Calculated properties

Calculations on BaSbH [P1] with TASK (remark: doubtful) yield an electron effective mass of 0.19 m_e. With SCAN+rVV10, we obtain for ordered BaZn0.5Hg0.5O2 [P2/m, No. 10] (remark: doubtful) a hole mass (harmonic mean over directions) of 1.357 m_e. Calculations on HfGeO4 [I41/amd] with GGA-PBEsol yield an electron effective mass of 0.44 m_e. With HSE, we obtain for SnLa2SrO6 [R3, No. 146] ((0001)-plane biaxial strain: +2%) a calculated band gap of 4.9 eV. Calculations on Zn4Pd5Ta [P4/mmm, No. 123] with HSE yield a density of states within about 0.2 eV of the Fermi level of 0.279 states/eV per atom. Calculations on ordered Cd0.75Mg0.125Zn0.125S0.75Se0.25 [Fmm2, No. 42] with M06-SX yield a calculated smallest direct gap of 2.221 eV. With GGA-PBEsol, we obtain for RbAsF4 [C2, No. 5] (remark: without LO-TO splitting) a highest zone-center phonon of 596 cm-1. Calculations on Ge7C [P-43m, No. 215] (+1.6% equibiaxial strain in (111), other strain components zero) with CHGNet 0.3.0 (machine-learned potential) yield an energy relative to the unstrained cell of 4.571 meV/atom and a mean in-plane stress, positive in tension of 2.358 GPa. With GGA-PBEsol, we obtain for Ni2MnAs [P4/mmm, No. 123] ((001)-plane biaxial strain: -1.6%) a density of states within about 0.4 eV of the Fermi level of 0.595 states/eV per atom, a largest spin moment on one atom of 2.779 μB, an energy relative to the unstrained cell of 4.970 meV/atom and a mean in-plane stress, positive in tension of -4.395 GPa. Calculations on In2LaNaI6 [R3, No. 146] with SCAN yield a hole mass (harmonic mean over directions) of 1.315 m_e. With r²SCAN, we obtain for AuPdSb4 [P4/mmm, No. 123] a bulk modulus of 86 GPa. Calculations on Li3Ag5 [P4/mmm, No. 123] ((110)-plane biaxial strain: -1%) with PET-MAD-S 1.6 (machine-learned potential) yield a volume of 17 Å³/atom. With GGA-PBEsol, we obtain for a sheet of Re2S2SeTe a formation energy of -0.3 eV/atom. With DFT-LDA, we obtain for Zn3As2 [P-3m1, No. 164] a density of states within about 0.2 eV of the Fermi level of 0.230 states/eV per atom. Calculations on CBrN [I4mm, No. 107] (at 4 GPa) with PET-OMAD-S+D3(BJ) (machine-learned potential) yield a lowest optical phonon at the zone centre (negative if imaginary) of 188.5 cm⁻¹. Calculations on MnAuS2 [C2/c, No. 15] with PBEsol+DMFT yield a largest lasting moment of a d shell in the paramagnet of 2.350 μB and a largest instantaneous moment of a d shell of 2.766 μB.